Simulation summary

[r²SCAN+rVV10] monoclinic NaCu3Se2 [C2/m]: magnetic moment = 0.0 μB per atom
[DFT-r2SCAN] tetragonal Pd2Pt3 [I4/mmm]: magnetic moment = 0.3 μB per atom
[DFT-r2SCAN] Fe7Si4O16 [P21/c]: magnetic moment = 0.0 μB per atom
[DFT-r2SCAN] Er3CuAu2Al3 [P-62m] (remark: 4f moments left out): magnetic moment = 0.0 μB per atom
[DFT-r2SCAN] orthorhombic Ba3Al2Si2 [Immm]: magnetic moment = 0.0 μB per atom
[DFT-r2SCAN] hexagonal LiPtGa [P63/mmc]: magnetic moment = 0.0 μB per atom
[DFT-r2SCAN] orthorhombic Li2ZnSiS4 [Pmn21]: magnetic moment = 0.0 μB per atom
[r²SCAN+rVV10] tetragonal CuIn2AsSe2 [I-4m2]: magnetic moment = 0.0 μB per atom